Calculated properties

We ran HSE06 ΔSCF on r2SCAN+rVV10 geometries on a surface N atom (bonded to H and Si, and to W of the adsorbate; level with the adsorbate-free surface's top heavy atom) beside intact adsorbed WF6 on β-Si3N4(10-10) with 4.5 NH2 and 4.5 NH per nm² (coverage 0.76 per nm²) (remark: its lab check passed, but had no case like this; a bond of the surface opens) and found that its E<sub>B</sub>(N 1s) (adsorbate-free surface E<sub>vac</sub> = 0, calibrated to one experimental line) is 402.10 eV and its N 1s chemical shift referenced to the substrate's own N 1s line is 0.69 eV.